DFT results

| Crystal | Symmetry | Theory | Remark | Formation energy from the elements [eV per atom] |
|---|---|---|---|---|
| Y<sub>2</sub>BiO<sub>2</sub> | I4/mmm | SCAN+rVV10 | - | -3.0 |
| TaNbRu<sub>4</sub>Rh<sub>2</sub> | P4/mmm | LAK | doubtful: it includes the strain energy of another functional's geometry | -0.3 |
| Nb<sub>4</sub>Ir<sub>4</sub>Ga<sub>2</sub>BiSb | I-4 | r2SCAN | - | -0.6 |
| ScTiN | P-6m2 | HSE06 | - | -1.2 |
| Mg<sub>3</sub>ZnO | Pm-3m | HSE06 | - | -0.9 |
| ScAl<sub>2</sub>N<sub>3</sub> | Imm2 | PET-OMAD-S (machine-learned potential) | - | -1.5 |
| CdAl<sub>2</sub> | Fm-3m | SOGGA | - | 0.3 |
| lithium hexafluoroplumbate(IV) | P-31m | SevenNet-0 (machine-learned potential) | - | -2.4 |